According to PET-OMat-S (machine-learned potential), Ni3O2F4 [Pmn21] (remark: not the ground state) has a frequency of the lowest Γ-point optical mode (negative values denote imaginary frequencies) of 98.99 cm-1.

At the MEAM (force field) level, MgLi2 [Fd-3m] (-1% biaxial strain in the (001) plane) shows a frequency of the lowest Γ-point optical mode (negative values denote imaginary frequencies) of -41.75 cm-1.

At the PBE level, TiSiO4 (titanium orthosilicate) [C2] (remark: doubtful) shows a directionally averaged hole effective mass (harmonic mean) of 1.714 m_0.

According to PBE, BaSrHfPbO6 [Pmmm] (on the lattice of BaSrHfTiO6) (remark: doubtful) has a conduction-band effective mass of 0.35 m_0.